r²SCAN gives Ti$_{5}$Ge$_{2}$N$_{8}$ in R$\bar{3}$m a variation of reflectance R with polarisation at 800 nm of 8 points.
r²SCAN gives NiPtAl$_{2}$Si$_{2}$ in P$\bar{4}$m2 a variation of reflectance R with polarisation at 800 nm of 3 points.
r²SCAN predicts that Li12Ca2La2Te3 in P4/nmm has a variation of reflectance R with polarisation at 800 nm of 4 points.